Calculated properties

CaAu2In2 [I4/mmm], (100) surface, 4.3 Å film | HSE06 hybrid DFT | calculated VBM–CBM gap 0.0 eV
(110) Rh5Pt3 surface [P4/mmm, #123], 9.6 Å thick film | HSE06 hybrid DFT | calculated VBM–CBM gap 0.0 eV
Co3Ni5 [P2/m] | r2SCAN meta-GGA | DOS within ~0.4 eV of EF 0.925 states/eV per atom | near-EF spin polarization -70.90 % | maximum spin magnetic moment on a single atom 2.006 μB
ordered HfSb0.5As0.25P0.25 [P-3m1, #164] | HISS | calculated VBM–CBM gap 0.0 eV
ordered In0.5Ga0.5P0.5Sb0.5 [I2_12_12_1, #24], Si-for-P substitution (SiP), substitution level 1/8 | r2SCAN+D3(BJ) | ΔE_sub 1.4 eV
ordered MgGeS1.5Te1.5 [Cm, #8] | r2SCAN meta-GGA | formation energy -0.5 eV atom⁻¹
Mg3La4 [Cmmm, #65], Al-for-Mg substitution (AlMg), substitution level 1/12 | r2SCAN meta-GGA | DOS within ~0.4 eV of EF 1.267 states/eV per atom
(11-20) ordered Mg0.5Cd0.5Se0.75Te0.25 surface [R3m, #160], 10.8 Å thick film | GGA-PBEsol | surface formation energy 0.4 J m-2
rock-salt chromium nitride | PBEsol+DMFT (remark: not the ground state) | highest long-lived on-site d-electron moment in the paramagnetic (PM) phase 2.642 μB | largest instantaneous d-shell moment m_inst 2.897 μB
(101) Ba5Mg4In4 surface [C2/m, #12], 14.1 Å thick film | AM05 | DOS within ~0.2 eV of EF 0.842 states/eV per atom
ordered ZnSiP0.5SbAs0.5 [C2, #5] | PBEsol+D3(BJ) | formation energy 0.1 eV atom⁻¹
IrRh4 [R-3m, #166] | GGA-PBEsol | DOS within ~0.2 eV of EF 1.209 states/eV per atom | Hill-averaged shear modulus GH 188.0 GPa | Young's modulus (Voigt–Reuss–Hill average) 470.3 GPa | elastic modulus C11 594.3 GPa | elastic modulus C12 191.6 GPa | elastic modulus C13 162.4 GPa
In7RuSb8 [P-4m2, #115], two solute atoms far from each other | r2SCAN meta-GGA | shortest Ru–Ru distance 6.379 Å
MgYSn2 [I-42m, #121], neutral Sn-site vacancy (VSn) (10-fold site), 32-atom supercell | r2SCAN meta-GGA | DOS within ~0.4 eV of EF 0.333 states/eV per atom
FeAl3Si2 [I4cm, #108], Mn-for-Fe substitution (MnFe), substitution level 1/4 | HSE06 hybrid DFT | ΔE_sub 0.8 eV
Sn2HgBi2 [P-1], (100) surface, 8.8 Å film | DFT-LDA | workfunction 4.1 eV
ordered InP0.875Sb0.125 [R3m, #160], neutral Sb-on-In antisite (SbIn) (site 7 of 8), supercell size: 48 atoms, reference: pure elements | DFT-LDA (remark: doubtful: it includes the strain energy of another functional's geometry) | ΔEf 1.4 eV
V3Au2 [I4/mmm, #139] | r2SCAN meta-GGA | unit-cell edge length a 3.080 Å | unit cell dimension c 15.65 Å | ρ_calc 12.23 g cm⁻³ | average distance from each atom to its closest neighbor 2.619 Å | shortest interatomic contact 2.564 Å
TaNbSi3C5 [P3m1, #156], neutral Ta-on-Nb antisite (TaNb), supercell size: 40 atoms, reference: pure elements | GGA-PBEsol | ΔEf -0.1 eV
K2PdS2 [Cmc21], (010) surface, 22.9 Å film | r2SCAN meta-GGA | surface formation energy 0.6 J m-2
Na10SrSn12 [I-43m, #217], neutral Na-on-Sn antisite (NaSn), 46-atom supercell | vdW-DF-C09 (remark: doubtful: the result may have an error that comes from the set-up or the analysis) | maximum spin magnetic moment on a single atom 0.158 μB
TaCo2P2 [P-3m1, #164], Cl-for-P substitution (ClP), substitution level 1/12 | r2SCAN meta-GGA | ΔE_sub 3.4 eV
La3Ag2Zn, (110) film, around 11 Å thick, {110} surface in the parent cubic setting, substitutional Y on the outermost La sites | r2SCAN meta-GGA | calculated VBM–CBM gap 0.0 eV
Rb2Cu2HfTe4 [C222, #21] | SCAN (remark: doubtful: it includes the strain energy of another functional's geometry) | formation energy -0.8 eV atom⁻¹
ordered Cd0.25Zn0.25Hg0.5S0.25Te0.75 [Amm2, #38] | Stillinger-Weber (force field) | transverse acoustic velocity vT in polycrystalline form 1.662 km s⁻¹ | θD from elastic constants 178.4 K
ordered GeS0.375Se0.5Te0.125 [Pm, #6], Al-for-Ge substitution (AlGe) (site 5 of 8), substitution level 1/16 | r2SCAN+rVV10 | unit-cell edge length a 9.205 Å | unit-cell edge length b 3.746 Å | unit cell dimension c 10.70 Å | average bond length at the dopant site (3 nearest neighbors) 2.368 Å | change in average atomic volume -1.402 %
(10-10) SrZn2 surface [P6_3/mmc, #194], 15.0 Å thick film | GGA-PBEsol | workfunction 2.5 eV
NbNi4 [Imma], (001) surface, 18.3 Å film | MGGAC | calculated VBM–CBM gap 0.0 eV
Ru3Al2B2 [Cmmm, #65] | HSE06 hybrid DFT | DOS within ~0.2 eV of EF 0.235 states/eV per atom
CuAu-ordered copper indium sulfide [P-4m2, #115], Ni-for-In substitution (NiIn), substitution level 1/8 | r2SCAN+rVV10 | ΔE_sub 1.2 eV
Fr2MoOCl5 [I4mm], (100) surface, 10.9 Å film | HSE06 hybrid DFT | calculated VBM–CBM gap 2.5 eV
(001) TaAlB surface [Cmcm, #63], 7.7 Å thick film | r2SCAN meta-GGA | average distance from each atom to its closest neighbor 2.201 Å | height difference between the highest and lowest nuclei in the film 6.304 Å | shortest interatomic contact 1.748 Å